Crystal; Symmetry; Case; Theory; Remark; Result
BaPt4Si4; I4/m, No. 87; Cs_Ba defect, 1 of 4 replaced; r²SCAN+SOC; doubtful: it includes the strain energy of another functional's geometry; substitution energy E_sub 1.91 eV
Rh5Pt2(101) surface; I4/mmm, No. 139; thickness t = 8.0 Å; HSE06; -; density of electronic states g(E) within roughly 0.2 eV on either side of the Fermi level 0.880 states/eV per atom